{"compound": "Mg2HfRh4Ga", "space_group": "P4/mmm", "method": "r2SCAN", "Mg–Rh nearest-neighbor distance [Å]": 2.65, "Rh–Ga nearest-neighbor distance [Å]": 2.65, "Hf–Rh nearest-neighbor distance [Å]": 2.72}